First-principles data

Ca4Ni2RuC5 [C2], spin-orbit: if heavy; r2SCAN; r2SCAN square-wire resistivity ρ (w = 8 nm, T = 300 K, any SOC correction included): 38.0 micro-ohm cm
Zr2BC [Cmcm]; r2SCAN; r2SCAN square-wire resistivity ρ (w = 8 nm, T = 300 K, any SOC correction included): 30.1 micro-ohm cm; r2SCAN Drude scattering time τ of electrons at room temperature, including any SOC correction: 12.8 fs; Ziman resistivity ρe-ph at T = 77 K (r²SCAN plus SOC correction, if any): 2.06 micro-ohm cm; r²SCAN intraband plasma frequency with spin-orbit coupling correction, if any: 3.75 eV; relative increase in electron-phonon resistivity with temperature at room temperature in r²SCAN (spin-orbit correction included, if any): 0.463 % per K; ρ_max/ρ_min over directions (r2SCAN, SOC-corrected where applicable): 2.16
Nb3Mo13 [R-3m], spin-orbit: if heavy; r2SCAN; r2SCAN square-wire resistivity ρ (w = 8 nm, T = 300 K, any SOC correction included): 12.8 micro-ohm cm
RhBe2 [Fddd]; r2SCAN; r2SCAN square-wire resistivity ρ (w = 8 nm, T = 300 K, any SOC correction included): 20.7 micro-ohm cm; r2SCAN Drude scattering time τ of electrons at room temperature, including any SOC correction: 8.4 fs; Ziman resistivity ρe-ph at T = 77 K (r²SCAN plus SOC correction, if any): 1.87 micro-ohm cm; r²SCAN intraband plasma frequency with spin-orbit coupling correction, if any: 5.64 eV; relative increase in electron-phonon resistivity with temperature at room temperature in r²SCAN (spin-orbit correction included, if any): 0.424 % per K; ρ_max/ρ_min over directions (r2SCAN, SOC-corrected where applicable): 1.83
CaRh2Si2 [I4/mmm]; r2SCAN; r2SCAN square-wire resistivity ρ (w = 8 nm, T = 300 K, any SOC correction included): 22.6 micro-ohm cm; r2SCAN Drude scattering time τ of electrons at room temperature, including any SOC correction: 21.4 fs; Ziman resistivity ρe-ph at T = 77 K (r²SCAN plus SOC correction, if any): 1.10 micro-ohm cm; r²SCAN intraband plasma frequency with spin-orbit coupling correction, if any: 4.60 eV; relative increase in electron-phonon resistivity with temperature at room temperature in r²SCAN (spin-orbit correction included, if any): 0.402 % per K; maximum-to-minimum directional resistivity ratio: 1.63
Ti6C2N [P42/mnm]; r2SCAN; r2SCAN square-wire resistivity ρ (w = 8 nm, T = 300 K, any SOC correction included): 31.1 micro-ohm cm; r2SCAN Drude scattering time τ of electrons at room temperature, including any SOC correction: 12.6 fs; Ziman resistivity ρe-ph at T = 77 K (r²SCAN plus SOC correction, if any): 1.98 micro-ohm cm; r²SCAN intraband plasma frequency with spin-orbit coupling correction, if any: 3.75 eV; relative increase in electron-phonon resistivity with temperature at room temperature in r²SCAN (spin-orbit correction included, if any): 0.439 % per K; maximum-to-minimum directional resistivity ratio: 1.52
C54-titanium disilicide; r2SCAN; r2SCAN square-wire resistivity ρ (w = 8 nm, T = 300 K, any SOC correction included): 22.4 micro-ohm cm; r2SCAN Drude scattering time τ of electrons at room temperature, including any SOC correction: 15.5 fs; ρph(77 K) from Ziman's resistivity formula: 0.73 micro-ohm cm; r²SCAN intraband plasma frequency with spin-orbit coupling correction, if any: 5.32 eV; relative increase in electron-phonon resistivity with temperature at room temperature in r²SCAN (spin-orbit correction included, if any): 0.424 % per K; ρ_max/ρ_min over directions (r2SCAN, SOC-corrected where applicable): 1.13
ScIn2S4 [R-3m]; r2SCAN; r2SCAN square-wire resistivity ρ (w = 8 nm, T = 300 K, any SOC correction included): 278.2 micro-ohm cm; r2SCAN Drude scattering time τ of electrons at room temperature, including any SOC correction: 3.3 fs; ρph(77 K) from Ziman's resistivity formula: 59.29 micro-ohm cm; r²SCAN intraband plasma frequency with spin-orbit coupling correction, if any: 2.23 eV; relative increase in electron-phonon resistivity with temperature at room temperature in r²SCAN (spin-orbit correction included, if any): 0.351 % per K; ρ_max/ρ_min over directions (r2SCAN, SOC-corrected where applicable): 1.90
BaPd2Al [Pmmn]; r2SCAN; r2SCAN square-wire resistivity ρ (w = 8 nm, T = 300 K, any SOC correction included): 24.7 micro-ohm cm; r2SCAN Drude scattering time τ of electrons at room temperature, including any SOC correction: 18.5 fs; Ziman resistivity ρe-ph at T = 77 K (r²SCAN plus SOC correction, if any): 2.84 micro-ohm cm; ħω_p (r²SCAN): 4.13 eV; relative increase in electron-phonon resistivity with temperature at room temperature in r²SCAN (spin-orbit correction included, if any): 0.357 % per K; ρ_max/ρ_min over directions (r2SCAN, SOC-corrected where applicable): 6.52
rhodium monoboride [P6_3/mmc]; r2SCAN; r2SCAN square-wire resistivity ρ (w = 8 nm, T = 300 K, any SOC correction included): 17.6 micro-ohm cm; Drude relaxation time at room temperature: 28.33 fs; Ziman resistivity ρe-ph at T = 77 K (r²SCAN plus SOC correction, if any): 0.86 micro-ohm cm; ħω_p (r²SCAN): 4.82 eV; relative increase in electron-phonon resistivity with temperature at room temperature in r²SCAN (spin-orbit correction included, if any): 0.413 % per K; ρ_max/ρ_min over directions (r2SCAN, SOC-corrected where applicable): 1.51
Sc4SeS3 [Cmmm]; r2SCAN; r2SCAN square-wire resistivity ρ (w = 8 nm, T = 300 K, any SOC correction included): 46.4 micro-ohm cm; r2SCAN Drude scattering time τ of electrons at room temperature, including any SOC correction: 7.0 fs; Ziman resistivity ρe-ph at T = 77 K (r²SCAN plus SOC correction, if any): 6.26 micro-ohm cm; r²SCAN intraband plasma frequency with spin-orbit coupling correction, if any: 4.03 eV; relative increase in electron-phonon resistivity with temperature at room temperature in r²SCAN (spin-orbit correction included, if any): 0.367 % per K; maximum-to-minimum directional resistivity ratio: 1.78
CrB-type VB [Cmcm]; r2SCAN; r2SCAN square-wire resistivity ρ (w = 8 nm, T = 300 K, any SOC correction included): 22.4 micro-ohm cm; r2SCAN Drude scattering time τ of electrons at room temperature, including any SOC correction: 28.1 fs; Ziman resistivity ρe-ph at T = 77 K (r²SCAN plus SOC correction, if any): 0.36 micro-ohm cm; r²SCAN intraband plasma frequency with spin-orbit coupling correction, if any: 4.15 eV; relative increase in electron-phonon resistivity with temperature at room temperature in r²SCAN (spin-orbit correction included, if any): 0.494 % per K; maximum-to-minimum directional resistivity ratio: 1.53
NbVGeC [P6_3mc], spin-orbit: if heavy; r2SCAN; r2SCAN square-wire resistivity ρ (w = 8 nm, T = 300 K, any SOC correction included): 49.7 micro-ohm cm
Sc4Se3S [Cmmm]; r2SCAN; r2SCAN square-wire resistivity ρ (w = 8 nm, T = 300 K, any SOC correction included): 57.1 micro-ohm cm; r2SCAN Drude scattering time τ of electrons at room temperature, including any SOC correction: 6.6 fs; Ziman resistivity ρe-ph at T = 77 K (r²SCAN plus SOC correction, if any): 9.58 micro-ohm cm; r²SCAN intraband plasma frequency with spin-orbit coupling correction, if any: 3.58 eV; phonon-limited (1/ρ)(dρ/dT) at room temperature: 0.359 % per K; ρ_max/ρ_min over directions (r2SCAN, SOC-corrected where applicable): 1.84
YZr2Ru3 [P-3m1], spin-orbit: if heavy; r2SCAN; r2SCAN square-wire resistivity ρ (w = 8 nm, T = 300 K, any SOC correction included): 20.6 micro-ohm cm
Ba7LaRh3 [Cm]; r2SCAN; r2SCAN square-wire resistivity ρ (w = 8 nm, T = 300 K, any SOC correction included): 87.7 micro-ohm cm; r2SCAN Drude scattering time τ of electrons at room temperature, including any SOC correction: 19.6 fs; Ziman resistivity ρe-ph at T = 77 K (r²SCAN plus SOC correction, if any): 12.42 micro-ohm cm; r²SCAN intraband plasma frequency with spin-orbit coupling correction, if any: 2.17 eV; relative increase in electron-phonon resistivity with temperature at room temperature in r²SCAN (spin-orbit correction included, if any): 0.338 % per K; maximum-to-minimum directional resistivity ratio: 1.39